DFT results

According to PBEsol on HSE06 geometries, Tc on the Ge site in rutile GeO<sub>2</sub> (charge -1, spin 1, about D2h symmetry, nucleus: Ge with 6 O at 1.83 to 1.93 Å, 2.9 Å from the atom with the most spin, mean of 2 alike) has a ⁷³Ge quadrupolar coupling constant of -25.2 MHz and an atomic spin population (Voronoi partitioning) of 0.003 electrons.